DFT results

MoOI2 adsorbed on Mo(110) precovered with 8.0 O per nm², 1.12 nm² cell
functional: RPBE//rev-vdW-DF2
remark: the same calculation in rev-vdW-DF2 missed its lab check on clean surfaces; the layer rearranges into a higher form than its reference, and a lower one may exist; an adsorbed state may be short-lived
change in adsorption energy from the clean surface (positive if weaker): 1.93 eV

H2 adsorbed on Ru(0001) precovered with 2.5 chd per nm², 1.59 nm² cell, chd: 1,3-cyclohexadiene
functional: r2SCAN+rVV10//rev-vdW-DF2
remark: the same calculation in rev-vdW-DF2 missed its lab check on clean surfaces; an adsorbed state may be short-lived; it may split as it lands; the clean surface's cell may differ in width
change in adsorption energy from the clean surface (positive if weaker): 0.28 eV

monatomic hydrogen adsorbed on the (111) facet of Ir after adsorption of ethyl-Cp groups to an areal density of 1.2 nm⁻², 1.61 nm² cell
functional: r2SCAN+rVV10//rev-vdW-DF2
remark: the same calculation in rev-vdW-DF2 missed its lab check on clean surfaces; the clean surface's cell may differ in width
change in adsorption energy from the clean surface (positive if weaker): 0.16 eV

Rh(CH2CHCH2)3 on O/Rh(111) at an O precoverage of 5.1 atoms/nm², 1.57 nm² cell
functional: r2SCAN+rVV10//rev-vdW-DF2
remark: the same calculation in rev-vdW-DF2 missed its lab check on clean surfaces; it may split as it lands; the slab's lower magnetic state isn't used
change in adsorption energy from the clean surface (positive if weaker): -0.06 eV